{"compound": "SiSiSi* → Si2* + Si* on Rh(211)", "method": "RPBE//rev-vdW-DF2", "remark": "an adsorbate's atoms are at most weakly bonded to each other; the barrier may be too low, as DFT didn't follow the whole path", "forward activation barrier from the adsorbed reactant [eV]": 0.54}
{"compound": "cleavage of adsorbed SiI2 into adsorbed SiI and one I adatom on the Si-terminated (021) face of TiSi2 in the C49 structure (lattice constants ordered a < c < b)", "method": "r2SCAN+rVV10//rev-vdW-DF2", "remark": "the same calculation in rev-vdW-DF2 missed its lab check; an adsorbate has partly split; the saddle has no imaginary mode on a rigid slab", "forward activation barrier from the adsorbed reactant [eV]": 0.00}